Simulation summary

r2SCAN gives BaZn2Sb (P4mm) a volume of 29.1 Å3/atom. PET-MAD-S 1.6 (machine-learned potential) predicts that Ca6Se3O2 (C2/m) (-1% biaxial strain in the (001) plane) has a volume of 22.3 Å3/atom.